Computed values

Q: What does r2SCAN give for F₈Fr₄Rb₃ (space group C2/m)?
A: The nearest-neighbour Fr–F distance is 2.75 angstrom and the nearest-neighbour Rb–F distance is 2.82 angstrom.

Q: What does r2SCAN give for Ca3(AsO4)2 (space group C2/m)?
A: The nearest-neighbour As–O distance is 1.69 angstrom and the nearest-neighbour Ca–O distance is 2.32 angstrom.

Q: What does r2SCAN give for CoGa (space group P21)?
A: The nearest-neighbour Co–Ga distance is 2.36 angstrom.

Q: What does r2SCAN+rVV10 give for Tl2HgPaBr6 (space group P1)?
A: The nearest-neighbour Pa–Br distance is 2.75 angstrom, the nearest-neighbour Tl–Br distance is 3.17 angstrom and the nearest-neighbour Tl–Hg distance is 3.32 angstrom.